G0W0@ωB97X-D3(BJ)//ωB97X-D3(BJ) run on gaseous SnH2Et2, name: diethyldihydridotin (remark: not checked against measurements) finished: ionization energy of occupied level 2, counted from the highest, degenerate levels grouped = 10.3 eV, ionization energy of occupied level 3, counted from the highest, degenerate levels grouped = 11.2 eV, ionization energy of occupied level 4, counted from the highest, degenerate levels grouped = 12.7 eV, ionization energy of occupied level 5, counted from the highest, degenerate levels grouped = 13.1 eV, ionization energy of occupied level 6, counted from the highest, degenerate levels grouped = 14.4 eV, ionization energy of occupied level 7, counted from the highest, degenerate levels grouped = 15.4 eV
HSE06 run on diamond-cubic Ge, As–P defect pair (As_Ge–P_Ge), overall spin moment 0 μB when the defect charge is +2, 1 μB when it is +1 (remark: the pair isn't bound at some charges; from an extrapolated curve; such barriers missed their lab check, and real ones can be far lower) finished: classical barrier to electron trapping by the defect in charge state +2, from configuration-coordinate curves = 0.24 eV, non-radiative electron-capture barrier by Marcus theory, starting from charge state +2 = 0.08 eV, Eb (Marcus), hole capture, q = +1 = 0.00 eV
ωB97M(2) with measured sublimation enthalpies and rev-vdW-DF2's formation energy of the solid run on reaction Cu(hfac)2(g) + 4 [AlH(CH3)2]2(g) → CuAl2(s) + 2 AlH2(hfac)(g) + 4 Al(CH3)3(g) + 4 CH4(g), hfac: hexafluoroacetylacetonate (remark: the same calculation in ωB97M-V missed its lab check) finished: 298 K reaction enthalpy = -3.32 eV
HISS run on amorphous InGaZnO₄ with one O atom replaced by N, O site with initial bond lengths O–Ga 1.88 and 1.96 Å, O–Zn 2.08 Å, O–In 2.28 Å, Fermi level at the CBM, chemical potentials from ½N₂ and ½O₂ (remark: a learned potential made the glass; not checked against measurements, and a related check on crystals missed; one site in one model; includes a lasting rearrangement of the glass) finished: E_f (q = +1) = 5.83 eV